Formula & Space group & System & Method & Phonon frequency at 50% of cumulative κ$_{lat}$ (grain size 100 nm) [1/cm] & Phonon frequency at 90% of cumulative κ$_{lat}$ (grain size 100 nm) [1/cm] \\
\hline
Ba3Sc2WO9 & P-3m1 & at 300 K & r2SCAN & 90 & 324 \\
Cu3TaSe3S & R3m & at 300 K & r2SCAN & 45 & 73 \\